Simulation summary

[r2SCAN on r2SCAN+rVV10 geometries] isolated slab with 6 metal-atom layers built from bulk P42/nmc Hf0.5Zr0.5O2 in the (101) orientation, indexed on a 3.6 × 3.6 × 5.2 Å cell, Hf and Zr in alternate planes, with 2 H2O taken up on each face, doped with 1 Ti for Hf per 45 Å² cell, dopants in the outermost cation layer at the face with the higher vacuum level before doping (remark: the same calculation in r2SCAN+rVV10 missed its lab check; the doped film is only metastable with the dopants in the middle): energy change on moving Ti from the slab centre to this site (negative if favourable) = -0.226 eV per Ti